Formula & Symmetry & System & Theory & Theoretical band gap [eV] \\
\hline
2H-CuAlO2 & - & +1.5% (10-10) biaxial strain, out-of-plane dimension fixed & HSEsol & 3.25 \\
rhombohedral Ga3AlBAs5 & R3m & - & hybrid DFT (HSE06) & 0.81 \\